compound; space group; system; method; remark; result
O4 Ti1 V1; Cmmm; (010) face, thickness t = 13.1 Å; DFT (PBEsol); -; "DOS within ~0.2 eV of EF 0.381 states/eV per atom; spin polarization near the Fermi level 99.93 %; maximum local spin moment 1.053 μ_B"
Au; Fm-3m; (001) surface, 10.2 Å film; RPBE; -; DOS within ~0.2 eV of EF 0.259 states/eV per atom
Ge2 W1; I4/mmm; (001) face, thickness t = 16.4 Å; DFT (PBE); -; DOS within ~0.2 eV of EF 0.668 states/eV per atom
Bi1 La2 O2; I4/mmm; -; DFT (r2SCAN); doubtful; DOS within ~0.2 eV of EF 0.154 states/eV per atom
AuCu3-type YSn3; -; (111) face, thickness t = 10.7 Å; WC; doubtful; DOS within ~0.2 eV of EF 0.489 states/eV per atom
Co1 Ni2; P-3m1; (0001) face, thickness t = 18.0 Å; DFT (PBEsol); -; "DOS within ~0.2 eV of EF 1.250 states/eV per atom; spin polarization near the Fermi level -74.51 %; maximum local spin moment 1.711 μ_B"
C54 TiSi2; Fddd; -; vdW-DF-C09; -; DOS within ~0.2 eV of EF 0.359 states/eV per atom
As1 Mo2 P3 Ta2; Cm; (010) face, thickness t = 6.6 Å; DFT (PBEsol); -; DOS within ~0.2 eV of EF 0.571 states/eV per atom
Ag1 Ca1 Ge1 Y1; C2/m; (100) face, thickness t = 5.5 Å; rev-vdW-DF2; -; DOS within ~0.2 eV of EF 0.636 states/eV per atom
Al3 Co2; C2/m; (100) face, thickness t = 14.8 Å; DFT (PBEsol); doubtful: the cells may differ in a second way, such as a distortion that only some of them made, so their differences needn't come from the stated change; DOS within ~0.2 eV of EF 0.560 states/eV per atom
Si4 Ta1 W1; Cmmm; -; DFT (PBE); -; DOS within ~0.2 eV of EF 0.228 states/eV per atom
Ni1 Si1 V1; F-43m; (110) face, thickness t = 5.8 Å; DFT (PBE); doubtful; "DOS within ~0.2 eV of EF 0.579 states/eV per atom; spin polarization near the Fermi level -3.76 %"
CoNiGeSi; P21; -; WC; -; DOS within ~0.2 eV of EF 0.474 states/eV per atom
body-centered cubic Mo; -; (110) face, thickness t = 11.2 Å; DFT (r2SCAN); -; DOS within ~0.2 eV of EF 0.743 states/eV per atom
Hg1 Sr1; Pm-3m; (110) face, thickness t = 14.2 Å; DFT (PBE); doubtful; DOS within ~0.2 eV of EF 0.724 states/eV per atom
Cu1 O1; P42/mmc; (101) face, thickness t = 5.1 Å; PBE+D3; -; DOS within ~0.2 eV of EF 0.690 states/eV per atom
MnFe3B2; Fmm2; -; DFT (LDA); -; "DOS within ~0.2 eV of EF 1.044 states/eV per atom; spin polarization near the Fermi level 34.08 %; maximum local spin moment 0.899 μ_B"
Al1 Cu1; -; (110) thin film, about 10 Å thick, with bismuth in place of the outermost aluminum; DFT (PBE); -; DOS within ~0.2 eV of EF 0.448 states/eV per atom
Hf1 N2 Ti1; P-3m1; (10-10) face, thickness t = 5.3 Å; RPBE; -; DOS within ~0.2 eV of EF 0.295 states/eV per atom
B19 MoIr; Pmma; (110) surface, 8.2 Å film; DFT (PBE); -; DOS within ~0.2 eV of EF 0.972 states/eV per atom
Th1 Tl3; Pm-3m; (111) face, thickness t = 5.5 Å; r²SCAN+SOC; -; DOS within ~0.2 eV of EF 0.823 states/eV per atom
FeNiB2; Amm2; -; DFT (PBEsol); -; "DOS within ~0.2 eV of EF 0.457 states/eV per atom; Fermi-surface average of vF 3.018 10⁵ m/s; spin polarization near the Fermi level 5.54 %; maximum local spin moment 0.940 μ_B"
InBi; -; (100) film, about 10 Å thick, with P for the outermost Bi; RPBE; doubtful; DOS within ~0.2 eV of EF 0.287 states/eV per atom
D022 ZrAl3; I4/mmm; (100) surface, 5.9 Å film; DFT (PBE); -; DOS within ~0.2 eV of EF 0.684 states/eV per atom